formula & symmetry & system & functional & remark & specific surface energy [J/m²] & experiment \\
\hline
GaInO3 & R-3 & (0001) surface, 18.8 Å film & PBE+D4 & doubtful: it includes the strain energy of another functional's geometry & 1.4 & - \\
(11-20)-oriented MgZnO2 surface & R3m & slab thickness = 8.2 Å & PBE & - & 1.1 & - \\
(010)-oriented silicon carbide surface & Cm & slab thickness = 4.2 Å & PBE & - & 1.4 & SiC (phase not stated): mean surface energy = 2.8 J/m² (ceramic) \\
(11-20)-oriented rhodium germanide surface & P6_3mc & slab thickness = 3.7 Å & PBE & - & 0.3 & - \\
(100)-oriented monoclinic gallium oxide surface & - & slab thickness = 6.0 Å & SevenNet-0 (machine-learned potential) & - & 0.4 & - \\
GaAlPSb & P3m1 & (11-20) surface, 4.1 Å film & PBEsol & - & 0.5 & - \\
(111)-oriented K2PtCl6-type Rb2WCl6 surface & - & slab thickness = 17.0 Å & PBEsol & - & 0.1 & - \\
(010)-oriented Ga3NPAs surface & Cm & slab thickness = 7.3 Å & MACE-MPA-0 (machine-learned potential) & - & 0.5 & - \\
(110)-oriented TiNbRu2 surface & P4/mmm & slab thickness = 6.5 Å & AM05 & doubtful: it includes the strain energy of another functional's geometry & 2.7 & - \\
BiSI & Pnma & (010) surface, 6.2 Å film & PW91 & doubtful: it includes the strain energy of another functional's geometry & 0.3 & - \\
(110)-oriented half-Heusler niobium iron antimonide surface & - & slab thickness = 4.2 Å & r2SCAN & - & 2.0 & - \\
HfWN2 & P-6m2 & (11-20) surface, 5.9 Å film & PBE & - & 2.3 & - \\
(010)-oriented BaScGa8 surface & C2/m & slab thickness = 9.2 Å & rev-vdW-DF2 & doubtful: it includes the strain energy of another functional's geometry & 0.6 & - \\
Ge2BiSbTe5 & Cm & (010) surface, 12.3 Å film & MACE-MPA-0 (machine-learned potential) & - & 0.1 & - \\
(010)-oriented zirconium germanate surface & Cmmm & slab thickness = 10.1 Å & rigid-ion Morse (force field) & - & 2.2 & - \\
(010)-oriented SnGeTe2 surface & Cm & slab thickness = 6.4 Å & LDA & - & 0.5 & - \\
rock-salt ZnO & Fm-3m & (110) surface, 6.0 Å film & PBEsol & - & 1.5 & - \\
(010)-oriented RhCo surface & Amm2 & slab thickness = 7.4 Å & PBE & doubtful: it includes the strain energy of another functional's geometry & 2.3 & - \\
L10 FePd & P4/mmm & (110) surface, 7.6 Å film & CHGNet 0.3.0 (machine-learned potential) & - & 0.9 & - \\
(10-10)-oriented Mg2CdZn3O6 surface & P31m & slab thickness = 9.9 Å & r2SCAN & - & 1.3 & - \\
Sc2InN3 & P-3m1 & (10-10) surface, 8.4 Å film & SevenNet-0 (machine-learned potential) & - & 2.2 & - \\
Mo2GeSi3 & Amm2 & (010) surface, 9.1 Å film & PW91 & doubtful: it includes the strain energy of another functional's geometry & 2.0 & - \\
(001)-oriented KO4Cl surface & Pnma & slab thickness = 11.2 Å & PBE & - & 0.1 & - \\
(010)-oriented Ta2NbP3 surface & Amm2 & slab thickness = 4.9 Å & PBEsol & doubtful: the cell's symmetry or starting geometry may have kept it from a lower structure & 2.6 & - \\